Computed values

| Crystal | Symmetry | Theory | K_0 [GPa] | measured |
|---|---|---|---|---|
| TiNbCoSi2 | C2/m | PET-OMat-S (machine-learned potential) | 185 | - |
| Pb8SSeTe6 | P-1, no. 2 | MACE-MPA-0 (machine-learned potential) | 40 | - |
| AlCoLiTa | F-43m, no. 216 | DFT-PBEsol | 164 | - |
| silicon disulfide | P42/nmc, no. 137 | MACE-MPA-0+D3(BJ) (machine-learned potential) | 33 | - |
| C5Ta4W | I4/mmm, no. 139 | DFT-PBEsol | 354 | - |
| Mo3Ta4W2 | P-3m1, no. 164 | DFT-HSE06 | 259 | - |
| Mo9W2 | C2/m, no. 12 | EAM (force field) | 283 | - |
| CaCu3Ge4O12 | Im-3, no. 204 | DFT-HSE06 | 238 | - |
| CuTe2Zr6 | P-62m, no. 189 | PET-OMat-S (machine-learned potential) | 107 | - |
| KTO | Pm-3m, no. 221 | SevenNet-l3i5 (machine-learned potential) | 185 | bulk modulus = 230 GPa |
| Nb2P4Si4TaW | I4mm, no. 107 | DFT-PBEsol | 193 | - |
| F6KLiRh | P312, no. 149 | DFT-PBEsol | 28 | - |
| Ba3Nb2O9Sr | P-3m1, no. 164 | SevenNet-l3i5 (machine-learned potential) | 90 | - |
| HfSe8Ti2Zr | C2/m, no. 12 | rVV10 | 37 | - |
| CdMg2S5Zn2 | I-4m2, no. 119 | DFT-PBEsol | 66 | - |
| Al2Y8Zn | C2/m, no. 12 | DFT-PBEsol | 51 | - |
| P2ScTi2Zr | I4mm, no. 107 | MACE-MPA-0 (machine-learned potential) | 142 | - |
| Br2HSr | Pm, no. 6 | DFT-PBEsol | 23 | - |
| AgAlCd2Te4 | I-42m, no. 121 | PET-MAD-S 1.6+D3(BJ) (machine-learned potential) | 44 | - |
| CrV5W4 | P4/mmm, no. 123 | DFT-PBEsol | 258 | - |
| BiIO2Ra | Cmcm, no. 63 | PET-MAD-S 1.6 (machine-learned potential) | 34 | - |
| N2SSbTi4 | P-6m2, no. 187 | DFT-PBEsol | 175 | - |
| Cr2MoVN4 | P-6m2 | MACE-MPA-0 (machine-learned potential) | 308 | - |
| BaCa4Se4Te | C2/m, no. 12 | PET-OMAD-S (machine-learned potential) | 44 | - |
| ordered Ta1.5Nb1.5Pt | R32, no. 155 | PET-OMAD-S (machine-learned potential) | 212 | - |
| Sr5AgZn4 | P4/mmm | PET-OMAD-S (machine-learned potential) | 29 | - |
| ordered In0.4Al0.6Sb | Imm2, no. 44 | DFT-PBEsol | 49 | - |
| Co2Cr | Cmcm, no. 63 | MEAM (force field) | 196 | - |
| Au2Mg3Zn2 | Cmmm, no. 65 | DFT-PBEsol | 81 | - |
| CaPtSn | P-62m, no. 189 | PET-OMat-S (machine-learned potential) | 78 | - |
| CoGdSi3 | Fmm2, no. 42 | DFT-r2SCAN | 129 | - |
| ScZrIn | I4mm | DFT-PBEsol | 86 | - |